Q: What does r2SCAN meta-GGA give for a (001)-oriented surface of Cs1 F1 O7 P2 Si1 in P2_1, monoclinic (O-terminated, with Cs beneath)?
A: The surface energy is 0.26 J/m².

Q: What does r2SCAN meta-GGA give for a (010)-oriented surface of C1 O2 Ti3 in Fddd, orthorhombic (Ti-terminated, with TiCO2 beneath)?
A: The surface energy is 1.48 J/m².

Q: What does r2SCAN meta-GGA give for a (10-14)-oriented surface of zinc metagermanate ilmenite (O-terminated, with 2 O beneath)?
A: The surface energy is 1.16 J/m².

Q: What does r2SCAN meta-GGA give for the (010) surface of Pt2NiGe in Fmmm (ending in half a plane of Pt over Ni)?
A: The surface energy is 1.95 J/m².